A surface Ge atom (bonded to 3 Ge, and to N of the adsorbate; 0.6 Å below the adsorbate-free surface's top heavy atom) beside reacted NF3 (split into F2N (on Ge) and F (on Ge)) on clean Ge(100)-p(2×2) with buckled dimers (coverage 0.78 per nm²) was studied in PBEsol ΔSCF on r2SCAN+rVV10 geometries (remark: a 3p hole stands in for the 3d one; other products may be lower), where its BE(Ge 3d5/2) relative to E_vac of the surface prior to adsorption (single-line experimental calibration) equals 34.05 eV and its Ge 3d5/2 relative binding energy (substrate line set to zero) equals 0.23 eV.
A surface Ge atom (bonded to Si and 3 Ge; 2.7 Å below the surface's top heavy atom; one of 3 alike) of Si0.5Ge0.5(100), with OH on each dimer's Si and H on its Ge, on alternate sides of the row was studied in r2SCAN ΔSCF on r2SCAN+rVV10 geometries (remark: one random arrangement of the alloy; a 3p hole stands in for the 3d one), where its Ge 3d5/2 core ionization energy (vacuum-level reference, calibrated using one measured peak) equals 33.27 eV, its Ge 3d5/2 relative binding energy (substrate line set to zero) equals -0.05 eV, its initial-state contribution to the Ge 3d5/2 core-level shift relative to the substrate peak equals -0.08 eV and its core-hole screening contribution to the Ge 3d5/2 BE shift relative to the substrate signal equals 0.03 eV.